Relaxed structures from a DFT study of the bcc Mo(001) / 45.3 O atoms per nm² / bcc Mo(001) junction

They can include metastable forms and reference structures, such as a clean host or a free molecule. Learned potentials proposed many of the starting structures, and made any amorphous part.

One of the parted halves (Mo43O10), relaxed in r2SCAN with the first 18 atoms held:
53
Lattice="7.0454 0 0 2.8182 8.4545 0 0 0 41" pbc="T T F"
Mo 5.105 0.634 30.25
Mo 0.878 2.044 30.25
Mo 3.696 3.453 30.25
Mo 6.514 4.862 30.25
Mo 2.287 6.271 30.25
Mo 5.105 7.68 30.25
Mo 2.991 1.339 31.826
Mo 5.809 2.748 31.826
Mo 1.582 4.157 31.826
Mo 4.4 5.566 31.826
Mo 7.218 6.975 31.826
Mo 2.991 8.384 31.826
Mo 5.105 0.634 33.401
Mo 0.878 2.044 33.401
Mo 3.696 3.453 33.401
Mo 6.514 4.862 33.401
Mo 2.287 6.271 33.401
Mo 5.105 7.68 33.401
O 3.873 3.892 21.736
O 4.958 0.178 21.775
O 6.291 5.144 21.798
O 2.302 6.269 21.833
O 5.352 7.385 21.759
Mo 4.274 5.643 21.934
Mo 7.355 6.884 22.068
O 3.21 1.259 23.542
O 5.607 2.801 23.541
O 1.76 4.276 23.55
O 2.962 8.254 23.554
Mo 5.066 0.477 23.738
Mo 3.741 3.663 23.736
Mo 5.177 7.592 23.731
Mo 6.274 4.913 23.769
Mo 2.419 6.244 23.843
O 0.895 2.048 25.163
Mo 7.222 6.943 25.411
Mo 2.996 1.34 25.539
Mo 5.801 2.736 25.543
Mo 1.601 4.129 25.544
Mo 4.401 5.576 25.52
Mo 2.991 8.415 25.549
Mo 5.108 0.642 27.053
Mo 3.687 3.43 27.062
Mo 6.52 4.845 27.071
Mo 2.282 6.275 27.07
Mo 5.123 7.707 27.058
Mo 0.876 2.043 27.223
Mo 2.996 1.34 28.692
Mo 5.808 2.746 28.688
Mo 1.576 4.164 28.696
Mo 4.399 5.565 28.659
Mo 7.221 6.977 28.653
Mo 2.994 8.377 28.694

One of the parted halves (Mo43O10), relaxed in r2SCAN with the first 18 atoms held:
53
Lattice="7.0454 0 0 2.8182 8.4545 0 0 0 41" pbc="T T F"
Mo 4.932 0.705 6.5
Mo 0.705 2.114 6.5
Mo 3.523 3.523 6.5
Mo 6.341 4.932 6.5
Mo 2.114 6.341 6.5
Mo 4.932 7.75 6.5
Mo 0 0 8.075
Mo 2.818 1.409 8.075
Mo 5.636 2.818 8.075
Mo 1.409 4.227 8.075
Mo 4.227 5.636 8.075
Mo 7.045 7.045 8.075
Mo 4.932 0.705 9.651
Mo 0.705 2.114 9.651
Mo 3.523 3.523 9.651
Mo 6.341 4.932 9.651
Mo 2.114 6.341 9.651
Mo 4.932 7.75 9.651
Mo 2.821 1.411 11.211
Mo 5.633 2.816 11.211
Mo 8.45 4.233 11.207
Mo 4.225 5.635 11.24
Mo 7.048 7.047 11.24
Mo 2.822 8.448 11.207
Mo 0.705 2.113 12.681
Mo 4.94 0.72 12.847
Mo 3.514 3.506 12.846
Mo 6.336 4.908 12.837
Mo 2.113 6.341 12.827
Mo 4.938 7.774 12.837
Mo 7.036 0.028 14.355
Mo 2.825 1.408 14.36
Mo 5.629 2.818 14.36
Mo 1.42 4.199 14.355
Mo 4.223 5.655 14.408
Mo 7.05 7.025 14.414
O 0.705 2.114 14.74
Mo 2.121 6.339 16.069
Mo 4.89 0.481 16.164
Mo 3.565 3.748 16.164
Mo 6.177 5.02 16.161
Mo 5.086 7.659 16.163
O 3.027 1.283 16.356
O 5.429 2.943 16.356
O 1.528 4.343 16.352
O 9.751 8.337 16.352
Mo 4.093 5.73 17.933
Mo 7.18 6.95 17.926
O 4.77 0.25 18.143
O 3.686 3.975 18.146
O 6.101 5.22 18.142
O 2.114 6.339 18.086
O 5.172 7.46 18.144

One of the parted halves (Mo48O17), relaxed in r2SCAN with the first 18 atoms held:
65
Lattice="7.0454 0 0 2.8182 8.4545 0 0 0 41" pbc="T T F"
Mo 5.105 0.634 30.25
Mo 0.878 2.044 30.25
Mo 3.696 3.453 30.25
Mo 6.514 4.862 30.25
Mo 2.287 6.271 30.25
Mo 5.105 7.68 30.25
Mo 2.991 1.339 31.826
Mo 5.809 2.748 31.826
Mo 1.582 4.157 31.826
Mo 4.4 5.566 31.826
Mo 7.218 6.975 31.826
Mo 2.991 8.384 31.826
Mo 5.105 0.634 33.401
Mo 0.878 2.044 33.401
Mo 3.696 3.453 33.401
Mo 6.514 4.862 33.401
Mo 2.287 6.271 33.401
Mo 5.105 7.68 33.401
O 9.116 6.65 17.867
Mo 9.118 6.49 19.539
O 8.384 4.637 19.673
O 3.182 8.217 19.796
O 3.077 1.582 19.905
O 7.252 7.218 19.963
Mo 5.576 0.389 20.053
O 3.718 5.501 20.149
O 6.86 2.044 20.198
Mo 2.833 3.549 20.354
Mo 1.489 1.045 20.755
Mo 7.95 3.295 21.457
O 5.047 7.803 21.747
O 6.44 4.97 21.848
O 8.896 6.341 21.841
O 4.997 0.391 21.857
O 4.016 3.764 21.853
Mo 4.578 5.733 21.995
Mo 6.989 6.955 22.087
O 1.126 1.597 22.499
O 1.662 4.146 23.4
O 2.871 8.14 23.623
O 3.367 1.41 23.663
O 5.663 2.874 23.667
Mo 3.729 3.601 23.846
Mo 2.237 6.203 23.782
Mo 5.06 7.776 23.814
Mo 5.15 0.474 23.88
Mo 6.45 4.884 23.907
Mo 4.413 5.604 25.422
Mo 7.203 6.973 25.425
Mo 3.04 1.326 25.636
Mo 1.604 4.16 25.553
Mo 2.966 8.339 25.633
Mo 5.799 2.782 25.665
Mo 5.093 0.638 27.098
Mo 0.882 2.043 27.096
Mo 3.7 3.455 27.078
Mo 6.519 4.857 27.088
Mo 2.282 6.265 27.058
Mo 5.109 7.683 27.086
Mo 2.995 1.342 28.712
Mo 5.808 2.749 28.719
Mo 1.571 4.153 28.695
Mo 4.4 5.564 28.66
Mo 7.222 6.98 28.662
Mo 3.006 8.392 28.718

One of the parted halves (Mo43O9), relaxed in r2SCAN with the first 18 atoms held:
52
Lattice="7.0454 0 0 2.8182 8.4545 0 0 0 41" pbc="T T F"
Mo 4.932 0.705 6.5
Mo 0.705 2.114 6.5
Mo 3.523 3.523 6.5
Mo 6.341 4.932 6.5
Mo 2.114 6.341 6.5
Mo 4.932 7.75 6.5
Mo 0 0 8.075
Mo 2.818 1.409 8.075
Mo 5.636 2.818 8.075
Mo 1.409 4.227 8.075
Mo 4.227 5.636 8.075
Mo 7.045 7.045 8.075
Mo 4.932 0.705 9.651
Mo 0.705 2.114 9.651
Mo 3.523 3.523 9.651
Mo 6.341 4.932 9.651
Mo 2.114 6.341 9.651
Mo 4.932 7.75 9.651
Mo 0.012 0.008 11.186
Mo 2.819 1.411 11.196
Mo 5.636 2.816 11.196
Mo 8.442 4.219 11.186
Mo 4.227 5.632 11.236
Mo 7.046 7.049 11.237
Mo 4.92 0.708 12.819
Mo 0.704 2.113 12.811
Mo 3.534 3.519 12.819
Mo 6.34 4.926 12.82
Mo 2.113 6.341 12.817
Mo 4.933 7.756 12.82
Mo 2.856 1.392 14.281
Mo 5.598 2.833 14.281
Mo 1.432 4.251 14.276
Mo 9.84 8.431 14.277
Mo 4.245 5.65 14.443
Mo 7.028 7.03 14.451
Mo 2.123 6.34 16.03
Mo 4.959 0.58 16.09
Mo 3.497 3.652 16.091
Mo 6.247 4.93 16.083
Mo 5.011 7.748 16.084
O 3.046 1.362 16.292
O 5.407 2.862 16.293
O 1.464 4.332 16.29
O 9.815 8.353 16.292
Mo 4.121 5.693 17.793
Mo 7.153 6.987 17.784
O 2.115 6.341 18.01
O 4.8 0.262 18.071
O 3.654 3.964 18.074
O 6.115 5.21 18.055
O 5.16 7.471 18.055

One of the parted halves (Mo48O18), relaxed in r2SCAN with the first 18 atoms held:
66
Lattice="7.0454 0 0 2.8182 8.4545 0 0 0 41" pbc="T T F"
Mo 5.105 0.634 30.25
Mo 0.878 2.044 30.25
Mo 3.696 3.453 30.25
Mo 6.514 4.862 30.25
Mo 2.287 6.271 30.25
Mo 5.105 7.68 30.25
Mo 2.991 1.339 31.826
Mo 5.809 2.748 31.826
Mo 1.582 4.157 31.826
Mo 4.4 5.566 31.826
Mo 7.218 6.975 31.826
Mo 2.991 8.384 31.826
Mo 5.105 0.634 33.401
Mo 0.878 2.044 33.401
Mo 3.696 3.453 33.401
Mo 6.514 4.862 33.401
Mo 2.287 6.271 33.401
Mo 5.105 7.68 33.401
O 2.19 6.463 18.039
O 0.902 2.032 18.859
Mo 9.212 6.525 19.717
O 1.698 4.423 19.9
Mo 5.298 0.475 20.045
O 3.457 1.376 19.985
O 5.55 2.629 19.981
O 7.288 7.073 20.02
Mo 3.441 3.407 20.122
O 3.928 5.534 20.14
O 2.988 8.32 20.055
Mo 7.373 3.128 20.324
Mo 1.616 1.103 20.417
O 6.469 4.836 21.745
O 5.127 7.755 21.744
O 4.999 0.27 21.887
O 0.822 2.126 21.872
O 3.835 3.789 21.883
O 8.994 6.316 21.871
Mo 4.619 5.723 22.04
Mo 6.997 6.834 22.106
O 3.223 1.341 23.628
O 5.576 2.764 23.637
O 1.667 4.268 23.602
O 2.905 8.271 23.59
Mo 6.545 4.746 23.82
Mo 2.258 6.27 23.833
Mo 5.055 7.779 23.807
Mo 5.119 0.513 23.858
Mo 3.678 3.59 23.864
Mo 4.429 5.591 25.392
Mo 7.201 6.957 25.393
Mo 3.017 1.322 25.635
Mo 5.783 2.765 25.64
Mo 1.608 4.186 25.625
Mo 2.966 8.353 25.618
Mo 5.088 0.631 27.09
Mo 0.878 2.042 27.101
Mo 3.713 3.454 27.092
Mo 6.514 4.864 27.077
Mo 2.29 6.271 27.068
Mo 5.105 7.68 27.075
Mo 2.994 1.34 28.714
Mo 5.807 2.747 28.714
Mo 1.571 4.152 28.715
Mo 4.402 5.563 28.659
Mo 7.218 6.978 28.659
Mo 3.004 8.389 28.712

One of the parted halves (Mo48O17), relaxed in r2SCAN with the first 18 atoms held:
65
Lattice="7.0454 0 0 2.8182 8.4545 0 0 0 41" pbc="T T F"
Mo 4.932 0.705 6.5
Mo 0.705 2.114 6.5
Mo 3.523 3.523 6.5
Mo 6.341 4.932 6.5
Mo 2.114 6.341 6.5
Mo 4.932 7.75 6.5
Mo 0 0 8.075
Mo 2.818 1.409 8.075
Mo 5.636 2.818 8.075
Mo 1.409 4.227 8.075
Mo 4.227 5.636 8.075
Mo 7.045 7.045 8.075
Mo 4.932 0.705 9.651
Mo 0.705 2.114 9.651
Mo 3.523 3.523 9.651
Mo 6.341 4.932 9.651
Mo 2.114 6.341 9.651
Mo 4.932 7.75 9.651
Mo 0.014 0.005 11.188
Mo 2.821 1.408 11.203
Mo 5.635 2.81 11.188
Mo 8.441 4.218 11.188
Mo 4.228 5.629 11.232
Mo 7.048 7.049 11.241
Mo 4.916 0.702 12.829
Mo 7.749 2.115 12.807
Mo 3.535 3.514 12.813
Mo 6.342 4.931 12.811
Mo 2.119 6.342 12.823
Mo 4.934 7.762 12.82
Mo 2.822 1.38 14.305
Mo 5.59 2.833 14.258
Mo 1.436 4.262 14.281
Mo 9.839 8.427 14.281
Mo 4.256 5.642 14.444
Mo 7.042 7.012 14.484
Mo 6.368 4.843 16.041
Mo 4.986 7.738 16.015
Mo 4.899 0.595 16.068
Mo 3.507 3.734 16.053
Mo 2.155 6.379 16.072
O 5.289 2.804 16.235
O 1.532 4.408 16.303
O 9.763 8.391 16.318
O 2.854 1.351 16.424
O 7.359 2.458 17.495
Mo 6.943 6.91 17.815
Mo 4.492 5.744 17.922
O 8.9 6.412 18.041
O 4.826 0.422 18.063
O 3.675 3.757 18.11
O 6.372 4.905 18.13
O 5.049 7.761 18.075
Mo 1.459 1.262 18.354
Mo 7.325 3.303 19.224
Mo 2.841 2.895 19.584
O 0.19 0.163 19.652
O 3.971 5.918 19.718
Mo 5.325 0.643 19.849
O 7.349 7.225 19.87
O 1.667 4.446 20.018
Mo 2.277 6.759 20.18
O 6.211 2.514 20.342
O 3.8 1.604 20.57
O 2.278 6.71 21.849

One of the parted halves (Mo43O10), relaxed in r2SCAN with the first 18 atoms held:
53
Lattice="7.0454 0 0 2.8182 8.4545 0 0 0 41" pbc="T T F"
Mo 5.105 0.634 30.25
Mo 0.878 2.044 30.25
Mo 3.696 3.453 30.25
Mo 6.514 4.862 30.25
Mo 2.287 6.271 30.25
Mo 5.105 7.68 30.25
Mo 2.991 1.339 31.826
Mo 5.809 2.748 31.826
Mo 1.582 4.157 31.826
Mo 4.4 5.566 31.826
Mo 7.218 6.975 31.826
Mo 2.991 8.384 31.826
Mo 5.105 0.634 33.401
Mo 0.878 2.044 33.401
Mo 3.696 3.453 33.401
Mo 6.514 4.862 33.401
Mo 2.287 6.271 33.401
Mo 5.105 7.68 33.401
O 3.872 3.893 21.736
O 4.957 0.179 21.775
O 6.29 5.145 21.795
O 2.301 6.269 21.832
O 5.351 7.386 21.758
Mo 4.274 5.644 21.933
Mo 7.355 6.885 22.064
O 3.21 1.257 23.542
O 5.606 2.805 23.541
O 1.757 4.277 23.55
O 2.962 8.255 23.554
Mo 5.066 0.476 23.739
Mo 3.741 3.666 23.735
Mo 5.179 7.591 23.731
Mo 6.276 4.916 23.766
Mo 2.417 6.246 23.842
O 0.895 2.049 25.162
Mo 7.222 6.945 25.415
Mo 2.996 1.341 25.539
Mo 5.801 2.738 25.543
Mo 1.601 4.13 25.544
Mo 4.401 5.577 25.52
Mo 2.991 8.416 25.549
Mo 5.108 0.642 27.053
Mo 3.687 3.431 27.062
Mo 6.519 4.845 27.07
Mo 2.282 6.275 27.071
Mo 5.123 7.707 27.057
Mo 0.877 2.043 27.223
Mo 2.996 1.34 28.692
Mo 5.808 2.746 28.687
Mo 1.577 4.164 28.696
Mo 4.399 5.565 28.659
Mo 7.221 6.977 28.654
Mo 2.994 8.378 28.694

One of the parted halves (Mo43O9), relaxed in r2SCAN with the first 18 atoms held:
52
Lattice="7.0454 0 0 2.8182 8.4545 0 0 0 41" pbc="T T F"
Mo 4.932 0.705 6.5
Mo 0.705 2.114 6.5
Mo 3.523 3.523 6.5
Mo 6.341 4.932 6.5
Mo 2.114 6.341 6.5
Mo 4.932 7.75 6.5
Mo 0 0 8.075
Mo 2.818 1.409 8.075
Mo 5.636 2.818 8.075
Mo 1.409 4.227 8.075
Mo 4.227 5.636 8.075
Mo 7.045 7.045 8.075
Mo 4.932 0.705 9.651
Mo 0.705 2.114 9.651
Mo 3.523 3.523 9.651
Mo 6.341 4.932 9.651
Mo 2.114 6.341 9.651
Mo 4.932 7.75 9.651
Mo 0.012 0.008 11.186
Mo 2.819 1.412 11.196
Mo 5.636 2.816 11.196
Mo 8.442 4.22 11.186
Mo 4.226 5.633 11.236
Mo 7.046 7.049 11.236
Mo 4.92 0.708 12.819
Mo 0.704 2.114 12.811
Mo 3.534 3.519 12.819
Mo 6.34 4.927 12.82
Mo 9.158 6.342 12.817
Mo 4.933 7.756 12.82
Mo 2.857 1.393 14.281
Mo 5.598 2.834 14.281
Mo 1.432 4.252 14.276
Mo 9.84 8.432 14.276
Mo 4.245 5.652 14.443
Mo 7.028 7.031 14.451
Mo 2.122 6.341 16.031
Mo 4.959 0.581 16.09
Mo 3.497 3.655 16.091
Mo 6.248 4.932 16.084
Mo 5.012 7.749 16.085
O 3.048 1.364 16.292
O 5.407 2.865 16.293
O 1.464 4.332 16.291
O 9.815 8.354 16.292
Mo 4.122 5.694 17.793
Mo 7.153 6.99 17.785
O 9.158 6.342 18.01
O 4.802 0.264 18.07
O 3.653 3.966 18.075
O 6.114 5.211 18.056
O 5.159 7.474 18.057

One of the parted halves (Mo48O18), relaxed in r2SCAN with the first 18 atoms held:
66
Lattice="7.0454 0 0 2.8182 8.4545 0 0 0 41" pbc="T T F"
Mo 5.105 0.634 30.25
Mo 0.878 2.044 30.25
Mo 3.696 3.453 30.25
Mo 6.514 4.862 30.25
Mo 2.287 6.271 30.25
Mo 5.105 7.68 30.25
Mo 2.991 1.339 31.826
Mo 5.809 2.748 31.826
Mo 1.582 4.157 31.826
Mo 4.4 5.566 31.826
Mo 7.218 6.975 31.826
Mo 2.991 8.384 31.826
Mo 5.105 0.634 33.401
Mo 0.878 2.044 33.401
Mo 3.696 3.453 33.401
Mo 6.514 4.862 33.401
Mo 2.287 6.271 33.401
Mo 5.105 7.68 33.401
O 3.42 3.261 18.193
O 0.746 1.951 18.832
O 7.13 6.956 19.763
Mo 3.464 3.458 19.852
O 1.548 4.464 19.93
O 5.524 2.568 20.039
O 3.924 5.428 19.985
Mo 5.154 0.306 20.124
O 3.336 1.259 20.059
Mo 9.04 6.459 20.118
O 2.919 8.239 20.141
Mo 1.51 1.026 20.35
Mo 7.313 3.1 20.298
O 6.483 4.799 21.664
O 5.097 7.701 21.724
O 0.819 2.091 21.814
Mo 6.957 6.838 21.835
O 3.776 3.75 21.879
O 2.633 6.251 21.919
O 5.037 0.367 21.967
Mo 4.57 5.643 22.013
O 3.21 1.282 23.642
O 5.598 2.807 23.621
O 1.64 4.291 23.588
O 2.903 8.267 23.631
Mo 3.698 3.583 23.833
Mo 6.531 4.791 23.754
Mo 5.071 7.736 23.807
Mo 5.114 0.47 23.896
Mo 2.263 6.277 23.861
Mo 4.416 5.585 25.376
Mo 7.191 6.952 25.433
Mo 3.014 1.318 25.637
Mo 5.781 2.781 25.624
Mo 1.605 4.193 25.612
Mo 2.973 8.355 25.641
Mo 5.088 0.639 27.095
Mo 0.878 2.046 27.095
Mo 3.709 3.455 27.085
Mo 6.514 4.859 27.068
Mo 2.288 6.268 27.071
Mo 5.103 7.676 27.083
Mo 2.992 1.342 28.71
Mo 5.807 2.749 28.706
Mo 1.571 4.151 28.712
Mo 4.399 5.563 28.656
Mo 7.216 6.979 28.661
Mo 3.002 8.39 28.716

One of the parted halves (Mo48O18), relaxed in r2SCAN with the first 18 atoms held:
66
Lattice="7.0454 0 0 2.8182 8.4545 0 0 0 41" pbc="T T F"
Mo 4.932 0.705 6.5
Mo 0.705 2.114 6.5
Mo 3.523 3.523 6.5
Mo 6.341 4.932 6.5
Mo 2.114 6.341 6.5
Mo 4.932 7.75 6.5
Mo 0 0 8.075
Mo 2.818 1.409 8.075
Mo 5.636 2.818 8.075
Mo 1.409 4.227 8.075
Mo 4.227 5.636 8.075
Mo 7.045 7.045 8.075
Mo 4.932 0.705 9.651
Mo 0.705 2.114 9.651
Mo 3.523 3.523 9.651
Mo 6.341 4.932 9.651
Mo 2.114 6.341 9.651
Mo 4.932 7.75 9.651
Mo 0.011 0.005 11.185
Mo 2.82 1.413 11.188
Mo 5.634 2.821 11.2
Mo 8.443 4.224 11.194
Mo 4.227 5.633 11.245
Mo 7.043 7.049 11.239
Mo 4.913 0.704 12.797
Mo 7.748 2.117 12.805
Mo 3.537 3.526 12.826
Mo 6.344 4.933 12.826
Mo 2.116 6.335 12.837
Mo 4.927 7.746 12.812
Mo 2.841 1.399 14.255
Mo 5.606 2.848 14.291
Mo 1.434 4.259 14.302
Mo 9.842 8.431 14.261
Mo 4.245 5.652 14.524
Mo 7.022 7.027 14.476
Mo 4.947 0.57 15.967
Mo 3.51 3.653 16.121
Mo 6.364 4.827 16.094
Mo 2.119 6.335 16.069
Mo 4.866 7.831 16.062
O 3.041 1.382 16.246
O 5.412 2.863 16.3
O 1.472 4.355 16.333
O 9.754 8.351 16.281
Mo 4.414 5.758 17.84
O 4.804 0.365 17.888
O 2.463 6.293 18.039
Mo 6.752 6.912 18.047
O 3.653 3.843 18.13
O 4.881 7.78 18.117
O 7.765 2.22 18.211
O 6.292 4.871 18.152
Mo 1.221 1.078 19.626
O 5.391 2.262 19.625
Mo 4.836 0.271 19.743
Mo 7.079 3.305 19.694
Mo 8.768 6.493 19.803
O 9.69 8.306 19.826
O 4.118 5.631 19.918
O 3.011 1.064 19.968
Mo 4.225 3.761 20.068
O 8.262 4.642 20.128
O 6.864 6.899 20.111
O 7.633 2.145 21.112
O 3.709 3.38 21.62

One of the parted halves (Mo43O9), relaxed in r2SCAN with the first 18 atoms held:
52
Lattice="7.0454 0 0 2.8182 8.4545 0 0 0 41" pbc="T T F"
Mo 5.105 0.634 30.25
Mo 0.878 2.044 30.25
Mo 3.696 3.453 30.25
Mo 6.514 4.862 30.25
Mo 2.287 6.271 30.25
Mo 5.105 7.68 30.25
Mo 2.991 1.339 31.826
Mo 5.809 2.748 31.826
Mo 1.582 4.157 31.826
Mo 4.4 5.566 31.826
Mo 7.218 6.975 31.826
Mo 2.991 8.384 31.826
Mo 5.105 0.634 33.401
Mo 0.878 2.044 33.401
Mo 3.696 3.453 33.401
Mo 6.514 4.862 33.401
Mo 2.287 6.271 33.401
Mo 5.105 7.68 33.401
O 4.975 0.193 21.831
O 3.827 3.894 21.826
O 6.288 5.14 21.845
O 5.333 7.402 21.844
O 2.288 6.272 21.891
Mo 4.295 5.622 22.107
Mo 7.326 6.918 22.117
O 3.221 1.292 23.609
O 5.58 2.793 23.608
O 1.637 4.262 23.61
O 2.944 8.283 23.608
Mo 5.132 0.51 23.811
Mo 3.671 3.584 23.81
Mo 6.422 4.861 23.817
Mo 5.183 7.678 23.816
Mo 2.297 6.27 23.87
Mo 7.202 6.96 25.45
Mo 4.419 5.581 25.459
Mo 3.03 1.322 25.62
Mo 5.771 2.763 25.62
Mo 1.606 4.181 25.625
Mo 2.968 8.361 25.624
Mo 5.093 0.638 27.082
Mo 0.878 2.044 27.09
Mo 3.707 3.449 27.082
Mo 6.514 4.857 27.081
Mo 2.286 6.271 27.084
Mo 5.106 7.686 27.081
Mo 2.992 1.342 28.705
Mo 5.809 2.745 28.705
Mo 1.57 4.149 28.715
Mo 4.4 5.562 28.665
Mo 7.22 6.979 28.665
Mo 3.003 8.392 28.715

One of the parted halves (Mo48O17, net moment 5.1 μB), relaxed in r2SCAN with the first 18 atoms held:
65
Lattice="7.0454 0 0 2.8182 8.4545 0 0 0 41" pbc="T T F"
Mo 4.932 0.705 6.5
Mo 0.705 2.114 6.5
Mo 3.523 3.523 6.5
Mo 6.341 4.932 6.5
Mo 2.114 6.341 6.5
Mo 4.932 7.75 6.5
Mo 0 0 8.075
Mo 2.818 1.409 8.075
Mo 5.636 2.818 8.075
Mo 1.409 4.227 8.075
Mo 4.227 5.636 8.075
Mo 7.045 7.045 8.075
Mo 4.932 0.705 9.651
Mo 0.705 2.114 9.651
Mo 3.523 3.523 9.651
Mo 6.341 4.932 9.651
Mo 2.114 6.341 9.651
Mo 4.932 7.75 9.651
Mo 0.011 0.007 11.188
Mo 2.821 1.41 11.195
Mo 5.634 2.818 11.194
Mo 8.444 4.222 11.204
Mo 4.229 5.632 11.237
Mo 7.044 7.046 11.236
Mo 4.911 0.704 12.807
Mo 0.706 2.118 12.809
Mo 3.534 3.523 12.826
Mo 6.348 4.93 12.808
Mo 2.112 6.336 12.846
Mo 4.938 7.752 12.806
Mo 2.848 1.404 14.287
Mo 5.604 2.817 14.268
Mo 1.443 4.277 14.327
Mo 9.827 8.428 14.271
Mo 4.251 5.652 14.474
Mo 7.031 7.04 14.483
Mo 4.985 0.554 16.038
Mo 6.344 4.824 15.966
Mo 4.827 7.858 15.989
Mo 3.497 3.69 16.128
Mo 2.18 6.357 16.174
O 3.079 1.385 16.308
O 5.366 2.859 16.276
O 9.789 8.401 16.299
O 1.515 4.412 16.372
O 7.571 2.313 17.673
Mo 6.71 6.919 17.699
Mo 4.268 5.798 17.862
O 5.048 0.086 18.016
O 6.197 4.918 17.989
O 4.868 7.827 18.008
O 3.575 3.927 18.161
Mo 1.399 1.238 18.949
Mo 7.055 3.398 19.187
Mo 8.875 6.9 19.171
O 8.34 4.879 19.435
O 3.297 1.504 19.476
O 3.524 6.085 19.579
O 6.983 0.248 19.716
O 7 7.158 19.733
Mo 2.529 3.356 19.913
Mo 4.997 0.649 20.113
O 5.751 2.612 20.122
O 2.682 3.393 21.573
O 4.877 0.32 21.736

One of the parted halves (Mo43O10, net moment 4.8 μB), relaxed in r2SCAN with the first 18 atoms held:
53
Lattice="7.0454 0 0 2.8182 8.4545 0 0 0 41" pbc="T T F"
Mo 5.105 0.634 30.25
Mo 0.878 2.044 30.25
Mo 3.696 3.453 30.25
Mo 6.514 4.862 30.25
Mo 2.287 6.271 30.25
Mo 5.105 7.68 30.25
Mo 2.991 1.339 31.826
Mo 5.809 2.748 31.826
Mo 1.582 4.157 31.826
Mo 4.4 5.566 31.826
Mo 7.218 6.975 31.826
Mo 2.991 8.384 31.826
Mo 5.105 0.634 33.401
Mo 0.878 2.044 33.401
Mo 3.696 3.453 33.401
Mo 6.514 4.862 33.401
Mo 2.287 6.271 33.401
Mo 5.105 7.68 33.401
O 3.872 3.892 21.735
O 4.958 0.177 21.774
O 6.29 5.144 21.795
O 2.301 6.268 21.833
O 5.351 7.385 21.756
Mo 4.273 5.643 21.932
Mo 7.353 6.883 22.068
O 3.206 1.254 23.541
O 5.606 2.8 23.539
O 1.758 4.277 23.549
O 2.962 8.255 23.553
Mo 5.065 0.478 23.737
Mo 3.74 3.663 23.735
Mo 5.176 7.593 23.729
Mo 6.275 4.913 23.766
Mo 2.418 6.244 23.842
O 0.894 2.049 25.161
Mo 7.222 6.943 25.408
Mo 2.996 1.342 25.537
Mo 5.8 2.735 25.541
Mo 1.6 4.13 25.542
Mo 4.401 5.576 25.518
Mo 2.99 8.415 25.547
Mo 5.107 0.642 27.052
Mo 3.687 3.431 27.062
Mo 6.518 4.846 27.07
Mo 2.282 6.275 27.07
Mo 5.123 7.706 27.057
Mo 0.876 2.043 27.221
Mo 2.996 1.34 28.692
Mo 5.807 2.746 28.688
Mo 1.576 4.164 28.696
Mo 4.399 5.566 28.658
Mo 7.221 6.977 28.653
Mo 2.993 8.378 28.695
